PBE0-D3(BJ) on r2SCAN+rVV10 geometries gives OSG (SiCOH) with one methyl group per Si atom (modeled as Si22C22O33H66) (over 5 supercells of 143 atoms each) (remark: the glass is a bond-switching model) a theoretical median electronic gap at k = 0 including band tails of 7.60 eV.